ordered WS1.5Se0.5, ultrathin sheet
functional: DFT-PBEsol
remark: doubtful
valence band maximum below the vacuum level: 5.37 eV

fcc titanium
functional: DFT-PBEsol
DOS within ~0.2 eV of EF: 1.659 states/eV per atom
⟨vF⟩: 3.539 10⁵ m/s
GH: 37.82 GPa
VRH-averaged elastic modulus E: 102.4 GPa
elastic stiffness constant C11: 142.7 GPa
elastic stiffness constant C12: 103.3 GPa
lab value: Ti (P63/mmc): shear modulus 43.8 GPa (293 K, isotropic aggregate); Ti (hcp, P63/mmc): Young's modulus 110 GPa

SrHfBr2 (space group P-3m1, #164)
functional: DFT-PBEsol
volume per atom: 23.6 Å³/atom

MgCo2 (space group P63/mmc), spins alternating (11-20) planes
functional: DFT (LDA)
volume per atom: 11.8 Å³/atom